DFT results

Sc2Mg2C (space group R-3m); DFT (r2SCAN); free-carrier plasma frequency: 2.59 eV; rms electron group velocity at EF: 3.98 ×10⁵ m/s; λ × ρ0: 32.0 ×10⁻¹⁶ Ω m²; smallest principal plasma frequency: 1.14 eV; plasma frequency along the direction where it is highest: 3.07 eV; resistivity–mean free path product along the best axis: 23.5 ×10⁻¹⁶ Ω m²
Pt3Ni (space group P-6m2, #187); DFT (r2SCAN); free-carrier plasma frequency: 6.82 eV; rms electron group velocity at EF: 5.42 ×10⁵ m/s; λ × ρ0: 6.65 ×10⁻¹⁶ Ω m²; smallest principal plasma frequency: 4.49 eV; plasma frequency along the direction where it is highest: 7.72 eV; resistivity–mean free path product along the best axis: 5.23 ×10⁻¹⁶ Ω m²
rock-salt NpAs; DFT (r2SCAN); free-carrier plasma frequency: 1.73 eV; rms electron group velocity at EF: 4.74 ×10⁵ m/s; λ × ρ0: 79.3 ×10⁻¹⁶ Ω m²; spin polarization of the current: -7 %
Y2Co7 (space group R-3m); DFT (r2SCAN); free-carrier plasma frequency: 3.04 eV; rms electron group velocity at EF: 2.65 ×10⁵ m/s; λ × ρ0: 17.6 ×10⁻¹⁶ Ω m²; smallest principal plasma frequency: 2.98 eV; plasma frequency along the direction where it is highest: 3.16 eV; resistivity–mean free path product along the best axis: 17.1 ×10⁻¹⁶ Ω m²
PtLa2Sr (space group R3m, #160); DFT (r2SCAN); free-carrier plasma frequency: 1.92 eV; spin polarization of the current: 3 %
SrBa3S (space group Pm-3m, #221); r²SCAN+rVV10; free-carrier plasma frequency: 1.78 eV; rms electron group velocity at EF: 2.33 ×10⁵ m/s; λ × ρ0: 38.7 ×10⁻¹⁶ Ω m²
Sc4CN (space group C2/m); DFT (r2SCAN); free-carrier plasma frequency: 2.92 eV; rms electron group velocity at EF: 3.38 ×10⁵ m/s; λ × ρ0: 19.6 ×10⁻¹⁶ Ω m²; smallest principal plasma frequency: 1.39 eV; plasma frequency along the direction where it is highest: 3.44 eV; resistivity–mean free path product along the best axis: 14.1 ×10⁻¹⁶ Ω m²
AlAgBa3 (space group P21/m, #11); DFT (r2SCAN); free-carrier plasma frequency: 1.39 eV; rms electron group velocity at EF: 1.97 ×10⁵ m/s; λ × ρ0: 52.5 ×10⁻¹⁶ Ω m²; smallest principal plasma frequency: 1.05 eV; plasma frequency along the direction where it is highest: 1.71 eV; resistivity–mean free path product along the best axis: 36.1 ×10⁻¹⁶ Ω m²
CuSr4 (space group I4/m, #87); DFT (r2SCAN); free-carrier plasma frequency: 2.80 eV; rms electron group velocity at EF: 3.90 ×10⁵ m/s; spin polarization of the current: -5 %
Zr5B6 (space group Cmmm, #65); DFT (r2SCAN); free-carrier plasma frequency: 3.63 eV; rms electron group velocity at EF: 3.94 ×10⁵ m/s; λ × ρ0: 16.8 ×10⁻¹⁶ Ω m²; smallest principal plasma frequency: 1.68 eV; plasma frequency along the direction where it is highest: 5.40 eV; resistivity–mean free path product along the best axis: 8.12 ×10⁻¹⁶ Ω m²
Ca4C3S (space group R3m, #160); r²SCAN+rVV10; free-carrier plasma frequency: 0.53 eV; rms electron group velocity at EF: 2.06 ×10⁵ m/s; λ × ρ0: 382 ×10⁻¹⁶ Ω m²; smallest principal plasma frequency: 0.36 eV; plasma frequency along the direction where it is highest: 0.60 eV; resistivity–mean free path product along the best axis: 298 ×10⁻¹⁶ Ω m²
U2BiO2 (space group I4/mmm, #139); DFT (r2SCAN); free-carrier plasma frequency: 1.45 eV; rms electron group velocity at EF: 1.56 ×10⁵ m/s; λ × ρ0: 40.4 ×10⁻¹⁶ Ω m²; smallest principal plasma frequency: 1.01 eV; plasma frequency along the direction where it is highest: 1.63 eV; resistivity–mean free path product along the best axis: 33.4 ×10⁻¹⁶ Ω m²
MnNi2Pt9 (space group P4/mmm); DFT (r2SCAN); free-carrier plasma frequency: 5.30 eV; rms electron group velocity at EF: 4.13 ×10⁵ m/s; λ × ρ0: 8.21 ×10⁻¹⁶ Ω m²; smallest principal plasma frequency: 4.63 eV; plasma frequency along the direction where it is highest: 5.61 eV; resistivity–mean free path product along the best axis: 7.35 ×10⁻¹⁶ Ω m²
AgSrBa (space group C2/m, #12); DFT (r2SCAN); free-carrier plasma frequency: 2.06 eV; rms electron group velocity at EF: 2.94 ×10⁵ m/s; λ × ρ0: 37.3 ×10⁻¹⁶ Ω m²; smallest principal plasma frequency: 1.47 eV; plasma frequency along the direction where it is highest: 2.48 eV; resistivity–mean free path product along the best axis: 27.6 ×10⁻¹⁶ Ω m²
La4C2S (space group C2/m, #12); r²SCAN+rVV10; free-carrier plasma frequency: 2.52 eV; rms electron group velocity at EF: 4.24 ×10⁵ m/s; λ × ρ0: 35.1 ×10⁻¹⁶ Ω m²; smallest principal plasma frequency: 1.24 eV; plasma frequency along the direction where it is highest: 3.22 eV; resistivity–mean free path product along the best axis: 22.2 ×10⁻¹⁶ Ω m²
La3AgC (space group C2/m); DFT (r2SCAN); free-carrier plasma frequency: 1.69 eV; rms electron group velocity at EF: 2.21 ×10⁵ m/s; λ × ρ0: 41.3 ×10⁻¹⁶ Ω m²; smallest principal plasma frequency: 1.53 eV; plasma frequency along the direction where it is highest: 1.77 eV; resistivity–mean free path product along the best axis: 37.1 ×10⁻¹⁶ Ω m²
ordered BaIrSn0.5Si0.5 (space group P4mm, #99); r²SCAN+rVV10; free-carrier plasma frequency: 2.10 eV; rms electron group velocity at EF: 3.30 ×10⁵ m/s; λ × ρ0: 38.8 ×10⁻¹⁶ Ω m²; smallest principal plasma frequency: 1.17 eV; plasma frequency along the direction where it is highest: 2.44 eV; resistivity–mean free path product along the best axis: 30.1 ×10⁻¹⁶ Ω m²
NiAs2O (space group C2/m, #12); DFT (r2SCAN); free-carrier plasma frequency: 1.88 eV; rms electron group velocity at EF: 3.14 ×10⁵ m/s; λ × ρ0: 48.6 ×10⁻¹⁶ Ω m²; smallest principal plasma frequency: 1.38 eV; plasma frequency along the direction where it is highest: 2.09 eV; resistivity–mean free path product along the best axis: 37.6 ×10⁻¹⁶ Ω m²
PdY3Si2 (space group Pnma, #62); DFT (r2SCAN); free-carrier plasma frequency: 1.20 eV; rms electron group velocity at EF: 1.71 ×10⁵ m/s; λ × ρ0: 64.5 ×10⁻¹⁶ Ω m²; smallest principal plasma frequency: 0.93 eV; plasma frequency along the direction where it is highest: 1.54 eV; resistivity–mean free path product along the best axis: 45.1 ×10⁻¹⁶ Ω m²
ZnAuSr6 (space group I4/mmm, #139); DFT (r2SCAN); free-carrier plasma frequency: 2.63 eV; rms electron group velocity at EF: 4.36 ×10⁵ m/s; λ × ρ0: 33.1 ×10⁻¹⁶ Ω m²; smallest principal plasma frequency: 2.13 eV; plasma frequency along the direction where it is highest: 2.85 eV; resistivity–mean free path product along the best axis: 29.2 ×10⁻¹⁶ Ω m²
TiMn (space group Fd-3m); DFT (r2SCAN); free-carrier plasma frequency: 3.90 eV; rms electron group velocity at EF: 3.24 ×10⁵ m/s; λ × ρ0: 11.6 ×10⁻¹⁶ Ω m²; spin polarization of the current: 53 %
AgPdCa6 (space group I4/mmm, #139); DFT (r2SCAN); free-carrier plasma frequency: 2.92 eV; rms electron group velocity at EF: 3.76 ×10⁵ m/s; λ × ρ0: 26.3 ×10⁻¹⁶ Ω m²; smallest principal plasma frequency: 1.99 eV; plasma frequency along the direction where it is highest: 3.28 eV; resistivity–mean free path product along the best axis: 22.4 ×10⁻¹⁶ Ω m²
RuY2Ca (space group P4/mmm, #123); DFT (r2SCAN); free-carrier plasma frequency: 1.12 eV; rms electron group velocity at EF: 2.15 ×10⁵ m/s; λ × ρ0: 95.8 ×10⁻¹⁶ Ω m²; smallest principal plasma frequency: 0.92 eV; plasma frequency along the direction where it is highest: 1.44 eV; resistivity–mean free path product along the best axis: 68.6 ×10⁻¹⁶ Ω m²
ZrSc5C4 (space group C2/m, #12); DFT (r2SCAN); free-carrier plasma frequency: 1.91 eV; rms electron group velocity at EF: 3.50 ×10⁵ m/s; λ × ρ0: 54.6 ×10⁻¹⁶ Ω m²; smallest principal plasma frequency: 1.07 eV; plasma frequency along the direction where it is highest: 2.25 eV; resistivity–mean free path product along the best axis: 40.5 ×10⁻¹⁶ Ω m²